First-principles data

When Na3GaSnO5 (Pna21) is calculated with r2SCAN, the density is 3.87 g/cm³, the energy above competing phases is 127 meV/atom and the cohesive energy is 4.21 eV/atom.
We ran r2SCAN on Mn<sub>3</sub>CrPN<sub>5</sub> (No. 4) and found that its density is 4.72 g/cm³, its energy above competing phases is 66 meV/atom and its cohesive energy is 4.68 eV/atom.
When Lu<sub>2</sub>YPt<sub>2</sub> (No. 11) is calculated with r2SCAN, the density is 11.31 g/cm³, the cohesive energy is 5.95 eV/atom and the states at Fermi level is 0.661 per eV per atom.
When CaSn (No. 63) is calculated with r2SCAN, the calculated band gap is 0.00 eV.
We ran PBE0 on BaCa(CO3)2 (R-3c) and found that its net moment is 0.00 μB per atom.
When Mo<sub>3</sub>SeI<sub>4</sub> (No. 12) is calculated with HSE06, the calculated band gap is 1.98 eV.
We ran spin-polarised G₀W₀@HSE06 (with PBE+U's spin-orbit coupling added) on layered lithium chromite and found that its splitting of the conduction edge between the spins by G0W0 from HSE06 with spin-orbit coupling is 0.00 eV, its band gap by G0W0 from HSE06 with spin-orbit coupling is 5.63 eV and its margin from the conduction edge up to the lowest empty d level by G0W0 from HSE06 with spin-orbit coupling is 0.00 eV.
We ran r2SCAN+U on LiMo<sub>4</sub>O<sub>8</sub> (No. 6) and found that its largest atomic moment is 1.57 μB, its magnetisation is 0.66 T, its size of the spin polarisation at Fermi level is 100 % and its lead of parallel spins over the best other order is 19 meV per magnetic atom.